| Crystal | Symmetry | Case | Theory | Remark | Result |
|---|---|---|---|---|---|
| ScNbSe4 | P-6m2 | +1.2% equibiaxial strain in (0001) | optB86b-vdW | - | DOS within ~0.2 eV of EF 1.093 states/eV per atom |
| GeTaCSn | Pmm2 | 20 GPa | DFT (LDA) | - | DOS within ~0.2 eV of EF 0.478 states/eV per atom |
| FeB3N4 | P-6m2 | at 0.5 GPa | PBE+D3(BJ) | - | DOS within ~0.2 eV of EF 0.171 states/eV per atom |
| ZrS | P4/nmm | - | DFT (PBE) | - | DOS within ~0.2 eV of EF 0.638 states/eV per atom; Fermi-surface average of vF 5.094 10⁵ m/s |
| TlCu4Se3 | P4/mmm | uniaxial strain ε = -2% along [001] | DFT (PBE) | - | DOS within ~0.2 eV of EF 0.361 states/eV per atom |
| RuCoNiGe6 | P3m1 | - | DFT (PBEsol) | - | DOS within ~0.2 eV of EF 0.452 states/eV per atom |
| B2 BeNi | - | - | DFT (PBE) | - | DOS within ~0.2 eV of EF 0.493 states/eV per atom; Fermi-surface average of vF 4.499 10⁵ m/s; Drude plasma energy ħω_p averaged over directions 6.473 eV; product of resistivity and electron mean free path, averaged over directions 6.722 10⁻¹⁶ Ω m² |
| MnSn | P213 | - | rev-vdW-DF2 | - | DOS within ~0.2 eV of EF 0.593 states/eV per atom; spin polarization near the Fermi level -32.35 %; largest on-site spin moment 2.387 μ_B |
| HfZr2Ti2N5 | R-3m | - | DFT (PBEsol) | - | DOS within ~0.2 eV of EF 0.354 states/eV per atom |
| YbMn2SbBi | P3m1 | - | DFT (PBEsol) | doubtful | DOS within ~0.2 eV of EF 0.260 states/eV per atom |
| IrCoNi2Si4 | Pm | +3% biaxial strain in the (001) plane, other dimensions held | DFT (PBEsol) | - | DOS within ~0.2 eV of EF 0.388 states/eV per atom; E_strained − E_unstrained 29.67 meV/atom; ⟨σ∥⟩ (tension positive) 11.99 GPa |
| AgGaSeTe | P-6m2 | - | DFT (LDA) | - | DOS within ~0.2 eV of EF 0.496 states/eV per atom |